First-principles data

ordered Ga0.5Al0.5As0.5Sb0.5 (R3m) (+4.5% shear deformation between [11-20] and [0001]) was studied in DFT (PBEsol), where its energy relative to the unstrained structure equals 4.779 meV atom⁻¹ and its τ equals 1.325 GPa.

Within PET-OMAD-S (machine-learned potential), BaPdZn2 (R-3m) (under biaxial strain of +1.2% in the (0001) plane) is found to have an energy relative to the unstrained structure of 3.330 meV atom⁻¹ and a mean biaxial stress (tension positive) of 1.855 GPa.